Simulation summary

Formula  Symmetry  System  Theory  Remark  A(¹³C) principal value (smallest in magnitude) [MHz]  ¹³C hyperfine tensor eigenvalue with the second-largest absolute value [MHz]  ¹³C hyperfine tensor eigenvalue with the largest absolute value [MHz]  Core-polarization contribution to the ¹³C isotropic hyperfine coupling constant [MHz]
4H-SiC  -  Cl_C-As_Si associate, 4H polytype, charge +1, spin 1/2, on the hexagonal site of C and the hexagonal site of Si, about Cs symmetry, nucleus: C with 4 Si at 1.83 to 1.90 Å, 1.83 Å from the atom with the most spin  HSE06  -  26.6  26.8  30.9  0.48
cubic C  No. 227  Ag_C, charge +2, spin 1/2, about C3v symmetry, nucleus: C with 3 C at 1.47 to 1.50 Å and 1 Ag at 1.90 Å, 3.16 Å from the atom with the most spin, mean of 3 alike  HSE06  -  -0.73  -0.95  12.6  -4.66
monoclinic Ga2O3  -  Li_Ga-C_O associate, charge +1, spin 1/2, on the Ga site with 6 O at a mean 2.00 Å and the O site with 4 Ga at a mean 2.01 Å, about Cs symmetry, nucleus: C with 2 O at 1.39 Å, 1 Ga at 2.01 Å and 1 Li at 2.11 Å, part of the defect and with the most spin  HSE06  this charge is never the stable one  83.2  84.0  291  -79.0